Calculated properties

At the r2SCAN shifted to the HSE06 gap level, orthorhombic BaYCuO₃ in #63 shows a refractive index n_a at 589 nm of 2.11, a refractive index along the b axis at 589 nm of 2.05 and a c-axis refractive index at 589 nm of 2.00.
According to r2SCAN+rVV10 shifted to the HSE06 gap, orthorhombic FrSm₂CuS₄ in #63 has a refractive index n_a at 589 nm of 2.59, a refractive index along the b axis at 589 nm of 2.46 and a c-axis refractive index at 589 nm of 2.66.
According to r2SCAN shifted to the HSE06 gap + spin-orbit coupling, trigonal BaInBi in #156 has a n_⊥c (λ = 589 nm) of 3.82 and a c-axis refractive index at 589 nm of 3.37.
At the r2SCAN+rVV10 shifted to the HSE06 gap level, C4H9O3ReS in P212121 shows a refractive index n_a at 589 nm of 1.89, a refractive index along the b axis at 589 nm of 1.85 and a c-axis refractive index at 589 nm of 2.02.
At the r2SCAN+rVV10 shifted to the HSE06 gap level, tetragonal RaGa₂Po₄ in #97 shows a n_⊥c (λ = 589 nm) of 3.84 and a c-axis refractive index at 589 nm of 4.70.
At the r2SCAN+rVV10 shifted to the HSE06 gap level, monoclinic KAgYCl₅ in #15 shows a RI at 589 nm (35° from the c axis) of 1.73, a refractive index at 589 nm in a direction 52° from the a axis of 1.76 and a refractive index along the b axis at 589 nm of 1.76.
At the r2SCAN+rVV10 shifted to the HSE06 gap level, triclinic C₁₇H₁₂Cl₂N₂O₂Pb in #2 shows a refractive index at 589 nm in a direction 26° from the a axis of 1.76, a refractive index n at 19° from [010] (λ = 589 nm) of 1.94 and a RI at 589 nm (32° from the c axis) of 2.01.
According to r2SCAN+rVV10 shifted to the HSE06 gap, monoclinic LiTlPuCl₅ in #15 has a RI at 589 nm (13° from the c axis) of 1.72, a refractive index at 589 nm in a direction 34° from the a axis of 1.76 and a refractive index along the b axis at 589 nm of 1.76.
According to r2SCAN shifted to the HSE06 gap, orthorhombic LiPbUS₄ in #74 has a refractive index n_a at 589 nm of 3.26, a refractive index along the b axis at 589 nm of 3.09 and a c-axis refractive index at 589 nm of 3.28.
According to r2SCAN+rVV10 shifted to the HSE06 gap, monoclinic InGa₂PaBr₈ in #10 has a refractive index (589 nm, nearly ⊥ bc plane) of 2.35, a RI at 589 nm (9° from the c axis) of 2.91 and a refractive index along the b axis at 589 nm of 3.01.
At the r2SCAN+rVV10 shifted to the HSE06 gap level, Tl2SiS3 in C2/m shows a refractive index along the b axis at 589 nm of 2.68, a refractive index at 589 nm in a direction 20° from the a axis of 2.72 and a RI at 589 nm (51° from the c axis) of 2.94.
According to r2SCAN+rVV10 shifted to the HSE06 gap, K4P2S6 in P21/c has a refractive index at 589 nm in a direction 8° from the a axis of 1.99, a 589 nm index of refraction with vibration direction nearly normal to (001) of 2.05 and a refractive index along the b axis at 589 nm of 2.06.
At the r2SCAN+rVV10 shifted to the HSE06 gap level, monoclinic SrGa₂Br₈ in #12 shows a refractive index along the b axis at 589 nm of 1.83, a RI at 589 nm (33° from the c axis) of 1.85 and a refractive index at 589 nm in a direction 19° from the a axis of 1.89.
At the r2SCAN+rVV10 shifted to the HSE06 gap level, C7H8N2OS2 in P-1 shows a refractive index at 589 nm in a direction 29° from the a axis of 1.61, a refractive index n at 45° from [010] (λ = 589 nm) of 2.01 and a RI at 589 nm (36° from the c axis) of 2.95.
According to r2SCAN shifted to the HSE06 gap, PrHoS3 in Cmcm has a refractive index n_a at 589 nm of 2.80, a refractive index along the b axis at 589 nm of 2.71 and a c-axis refractive index at 589 nm of 2.68.
According to r2SCAN+U shifted to the HSE06 gap, Ca2NiNb2O8 in C2/c has a refractive index at 589 nm in a direction 19° from the a axis of 2.12, a refractive index along the b axis at 589 nm of 2.14 and a RI at 589 nm (20° from the c axis) of 2.17.
According to r2SCAN+U shifted to the HSE06 gap, trigonal FrCe(SO₄)₂ in #147 has a n_⊥c (λ = 589 nm) of 1.53 and a c-axis refractive index at 589 nm of 1.54.
According to r2SCAN+U shifted to the HSE06 gap, monoclinic MnTcO₄F in #12 has a RI at 589 nm (27° from the c axis) of 2.16, a refractive index along the b axis at 589 nm of 2.28 and a refractive index at 589 nm in a direction 54° from the a axis of 2.33.
At the r2SCAN+rVV10 shifted to the HSE06 gap level, tetragonal Rb₂CdCl₂F₂ in #139 shows a n_⊥c (λ = 589 nm) of 1.61 and a c-axis refractive index at 589 nm of 1.67.
According to r2SCAN shifted to the HSE06 gap, monoclinic TmScGe₂O₇ in #5 has a RI at 589 nm (5° from the c axis) of 1.80, a refractive index along the b axis at 589 nm of 1.83 and a refractive index (589 nm, nearly ⊥ bc plane) of 1.84.
According to r2SCAN shifted to the HSE06 gap, tetragonal Li₂CaGeSe₄ in #121 has a n_⊥c (λ = 589 nm) of 2.55 and a c-axis refractive index at 589 nm of 2.49.
According to r2SCAN shifted to the HSE06 gap, orthorhombic CaYNb₂O₇ in #74 has a refractive index n_a at 589 nm of 2.15, a refractive index along the b axis at 589 nm of 2.06 and a c-axis refractive index at 589 nm of 2.11.
According to r2SCAN shifted to the HSE06 gap + spin-orbit coupling, trigonal Tl₃Bi(PO₄)₂ in #164 has a n_⊥c (λ = 589 nm) of 2.12 and a c-axis refractive index at 589 nm of 2.10.
At the r2SCAN shifted to the HSE06 gap level, antiferroelectric Pb₂MgWO₆ shows a refractive index n_a at 589 nm of 2.43, a refractive index along the b axis at 589 nm of 2.48 and a c-axis refractive index at 589 nm of 2.45.